At the HSE06 level, the (110) facet of MgNb2Rh3 (P4/mmm) (6.2 Å thick film) (remark: doubtful: it includes the strain energy of another functional's geometry) shows a surface energy σ of 2.07 J/m².

According to r2SCAN, the (010) facet of CoPt3Ni3 (Imm2) (7.2 Å thick film) has a surface energy σ of 2.20 J/m².

At the r2SCAN+D4 level, the (100) surface of HgZnSe2 (Pna21) (14.3 Å film) shows a surface energy σ of 0.35 J/m².

According to r2SCAN, the (100) facet of Cu2GeSeTe2 (Imm2) (8.5 Å thick film) has a surface energy σ of 0.36 J/m².

According to HSE06, the (001) facet of AuSn2 (C2/c) (10.7 Å thick film) (remark: doubtful: it includes the strain energy of another functional's geometry) has a surface energy σ of 0.52 J/m².

According to SevenNet-0 (machine-learned potential), the (110) facet of TaPd (P4/mmm) (11.8 Å thick film) has a surface energy σ of 1.69 J/m².

At the HISS level, the (001) surface of YZr4N4 (I4/m) (6.8 Å film) (remark: doubtful: it includes the strain energy of another functional's geometry) shows a surface energy σ of 1.57 J/m².

According to rSCAN, the (100) facet of Na3H2I (Immm) (8.6 Å thick film) (remark: doubtful: it includes the strain energy of another functional's geometry) has a surface energy σ of 0.29 J/m².

According to MACE-MPA-0 (machine-learned potential), the (100) surface of SrAg2Al2 (I4/mmm) (8.7 Å film) has a surface energy σ of 0.77 J/m².

According to PBEsol, the (100) surface of Sr2Ca2SbBiO (I4mm) (7.1 Å film) has a surface energy σ of 0.96 J/m².

According to r2SCAN+SOC, the (010) surface of LaIrIn2 (Cmcm) (10.2 Å film) has a surface energy σ of 0.91 J/m².

At the PET-OMAD-S (machine-learned potential) level, the (010) surface of PbSnS2 (C2/m) (10.3 Å film) shows a surface energy σ of 0.48 J/m².

According to LDA, the (010) surface of HgGa2Se2 (C2/m) (7.5 Å film) (remark: doubtful: it includes the strain energy of another functional's geometry) has a surface energy σ of 0.65 J/m².

At the BEEF-vdW level, the (100) surface of Pt4CuSn (C2/m) (8.8 Å film) (remark: doubtful: it includes the strain energy of another functional's geometry) shows a surface energy σ of 1.22 J/m².

According to r2SCAN, the (101) facet of LaPd4In2 (I4/mmm) (8.7 Å thick film) has a surface energy σ of 1.10 J/m².

At the r2SCAN level, the (11-20) facet of BaPdZn2 (R3m) (8.8 Å thick film) shows a surface energy σ of 0.75 J/m².